the reaction CH3CH2OH* → CH3CHOH* + H* on Mo(110) precovered with 2.7 CH2CHCH2 per nm², 1.12 nm² cell by r²SCAN+rVV10//rev-vdW-DF2 (remark: the same calculation in rev-vdW-DF2 missed its lab check on clean surfaces' barriers; any barrier to entering the layer is left out) -> Ea,app (from the gas-phase reactant) -0.10 eV
reaction SiHCl₃* → SiCl₃* + H* on Si-terminated tetragonal MoSi₂(112) precovered with 8.1 CO per nm², slab cell with a surface area of 1.24 nm² by RPBE//rev-vdW-DF2 (remark: the layer has a lower arrangement that the search missed; the surface itself rearranges; counts from the reactant's rearranged layer; the top may be too high, as its layer is in a higher form than the reactant's; may include a further rebuilding of the surface; any barrier to entering the layer is left out; only an estimate, as no saddle converged) -> Ea,app (from the gas-phase reactant) 0.95 eV
the reaction CH3OH* → CH3O* + H* on Ir(111) precovered with 1.9 (MeCp) per nm², 1.61 nm² cell by RPBE//rev-vdW-DF2 (remark: any barrier to entering the layer is left out) -> Ea,app (from the gas-phase reactant) 0.97 eV
HCOOH(ads) → CHOH(ads) + O(ads) on MeCp-covered Ru(0001) (1.9 MeCp/nm²), slab cell with a surface area of 1.59 nm² by optB88-vdW//rev-vdW-DF2 (remark: the same calculation in rev-vdW-DF2 missed its lab check on clean surfaces' barriers; any barrier to entering the layer is left out) -> Ea,app (from the gas-phase reactant) -0.11 eV
CH₃OH(ads) → CH₃O(ads) + H(ads) on MeCp-covered Rh(211) (1.7 MeCp/nm²), slab cell with a surface area of 1.78 nm² by r²SCAN+rVV10//rev-vdW-DF2 (remark: the same calculation in rev-vdW-DF2 missed its lab check on clean surfaces' barriers; the layer has a lower arrangement that the search missed; any barrier to entering the layer is left out; the slab's lower magnetic state isn't used) -> Ea,app (from the gas-phase reactant) -0.36 eV
reaction Co(iPr-dad)2* → Co(CH3CH(CH3)NCHCNCH(CH3)CH3)(iPr-dad)* + H* on Co/Si-terminated CoSi(100) precovered with 2.6 CH3 per nm², 1.56 nm² cell, iPr-dad: 1,4-diisopropyl-1,4-diazabutadiene by optB88-vdW//rev-vdW-DF2 (remark: the same calculation in rev-vdW-DF2 missed its lab check on clean surfaces' barriers; any barrier to entering the layer is left out) -> Ea,app (from the gas-phase reactant) -1.27 eV
reaction NiCp2* → Ni(Cp)* + (Cp)* on Ni/Si-terminated NiSi(111) precovered with 7.8 Ni per nm², slab cell with a surface area of 1.54 nm² by optB88-vdW//rev-vdW-DF2 (remark: the same calculation in rev-vdW-DF2 missed its lab check on clean surfaces' barriers) -> Ea,app (from the gas-phase reactant) -3.21 eV